DFT results

We ran DFT (LDA) on Nb₃ZrC₄ in Pm3̄m, #221 (remark: doubtful) and found that its energy of mixing from ZrC and NbC in the Fm-3m structure is -4.386 meV/atom.
We ran DFT (r2SCAN) on NbZrC₂ in P4/mmm, #123 (remark: doubtful: it includes the strain energy of another functional's geometry) and found that its energy of mixing from ZrC and NbC in the Fm-3m structure is -3.761 meV/atom.